{"formula": "zinc-blende Ge0.5Si0.5", "case": "germanium-site iridium, ordered structure, neutral charge state with 1 unpaired electron", "xc": "DFT-PBEsol", "remark": "from a small supercell, whose images affect the defect strongly", "distance from Ir to Si (the nearest Si) [Å]": 2.29, "stretching force constant between Ir and Si (the nearest Si) [eV/Å²]": 11.8, "distance from Ir to Si (the 2nd to 4th nearest Si) [Å]": 2.30, "stretching force constant between Ir and Si (the 2nd to 4th nearest Si) [eV/Å²]": 10.7}